Simulation summary

- GaS2 in P-1, temperature: 300, bands: hse06, doping: 19: Boltzmann transport with scattering in proportion to the density of states (r2SCAN's bands fitted to HSE06's, with spin-orbit coupling) thermopower at n = 10¹⁹ cm⁻³ and T = 300 K with a scattering rate proportional to the density of states -247 μV/K, Seebeck coefficient at room temperature and a hole concentration of 10¹⁹ cm⁻³ (scattering rate proportional to the DOS) 478 μV/K